Computed values

Calculations on P on the Ga site (P_{Ga}) in zinc-blende gallium monoarsenide (charge +1, spin 1/2, about C3v symmetry, nucleus: As with 4 Ga at 2.45 Å, 7.99 Å from the atom with the most spin, mean of 6 alike) with DD-PBE0 on HSE06 geometries (remark: rough, as it's sensitive to the k-mesh) yield an arsenic-75 quadrupolar coupling constant C_Q of 6.18 MHz.